DFT results

When Ge on B's site in cubic BAs [F-43m] (charge +1, no free-carrier scattering, 1e20 defects/cm³) is calculated with PBEsol (partly with r2SCAN force constants) + T-matrix and Boltzmann transport (remark: the same calculation in r2SCAN missed its lab check on dopants that give free carriers; from a small supercell, whose images affect the defect strongly), the lattice thermal conductivity at 300 K (free paths limited by boundaries to 20 nm) is 19.2 W/(m K), the lattice thermal conductivity at 300 K (free paths limited by boundaries to 100 nm) is 55.1 W/(m K) and the lattice thermal conductivity at 300 K (free paths limited by boundaries to 1000 nm) is 119 W/(m K).